DFT results

Al3Ni2 in P-3m1, niobium impurity atoms dissolved, rich limits from the elemental reference phases or the onset of spontaneous vacancy formation, neglecting secondary compound phases / optB86b-vdW on r²SCAN geometries (remark: the same calculation in r2SCAN missed its lab check; may not be converged with the cell's size; this route is in doubt) / activation energy for Ni-vacancy-mediated diffusion at equilibrium under Ni-rich conditions, referenced to the most stable site 5.88 eV / equilibrium E_a for Ni-vacancy-assisted diffusion from the ground-state site, Al-rich 1.76 eV